formula  symmetry  method  result
AgInTeSe  I2_12_12_1  r2SCAN+rVV10  1D u_rms(Ag) at 298 K 0.205 Å; 1D u_rms(In) at 298 K 0.140 Å; 1D u_rms(Te) at 298 K 0.145 Å; 1D u_rms(Se) at 298 K 0.147 Å
MgCdZn2O4  I-42m  DFT-r2SCAN  1D u_rms(Mg) at 298 K 0.087 Å; 1D u_rms(Cd) at 298 K 0.100 Å; 1D u_rms(Zn) at 298 K 0.093 Å; 1D u_rms(O) at 298 K 0.092 Å
L12 TaRh3  -  DFT-r2SCAN  1D u_rms(Ta) at 298 K 0.056 Å; 1D u_rms(Rh) at 298 K 0.054 Å
Co2GeO4  R-3m  r2SCAN+U  1D u_rms(Co) at 298 K 0.068 Å; 1D u_rms(Ge) at 298 K 0.058 Å; 1D u_rms(O) at 298 K 0.072 Å
CuAl2Cr3Se8  R3m  DFT-r2SCAN  1D u_rms(Cu) at 298 K 0.105 Å; 1D u_rms(Al) at 298 K 0.089 Å; 1D u_rms(Cr) at 298 K 0.079 Å; 1D u_rms(Se) at 298 K 0.082 Å
Tl2CaO2  R-3m  r2SCAN+rVV10  1D u_rms(Tl) at 298 K 0.109 Å; 1D u_rms(Ca) at 298 K 0.086 Å; 1D u_rms(O) at 298 K 0.098 Å
CHA-type silicon dioxide  -  DFT-r2SCAN  1D u_rms(Si) at 298 K 0.090 Å; 1D u_rms(O) at 298 K 0.142 Å
Rb2LiVCl6  C2/m  r2SCAN+U  1D u_rms(Rb) at 298 K 0.179 Å; 1D u_rms(Li) at 298 K 0.175 Å; 1D u_rms(V) at 298 K 0.114 Å; 1D u_rms(Cl) at 298 K 0.162 Å
Tb3Au3Sb4  I-43d  DFT-r2SCAN  1D u_rms(Tb) at 298 K 0.093 Å; 1D u_rms(Au) at 298 K 0.095 Å; 1D u_rms(Sb) at 298 K 0.084 Å
Nb3Sb  Pm-3n  DFT-r2SCAN  1D u_rms(Nb) at 298 K 0.060 Å; 1D u_rms(Sb) at 298 K 0.062 Å
rhodonite (manganese metasilicate)  P-1  r2SCAN+U  1D u_rms(Mn) at 298 K 0.091 Å; 1D u_rms(Si) at 298 K 0.071 Å; 1D u_rms(O) at 298 K 0.093 Å
LiYbF4  I41/a  DFT-r2SCAN  1D u_rms(Li) at 298 K 0.113 Å; 1D u_rms(Yb) at 298 K 0.074 Å; 1D u_rms(F) at 298 K 0.102 Å